When the (0 1 0) surface plane of MoFeP (Pnma) is calculated with learned potential, on a structure that it relaxed and DFT didn't, the E_ads(C) (MLIP relaxation and energy) is 1.22 eV, the E_ads(O) (MLIP relaxation and energy) is -1.58 eV and the difference in adsorption energies Ead(C) − Ead(O) predicted by an ML potential on its own relaxed structures is 2.79 eV.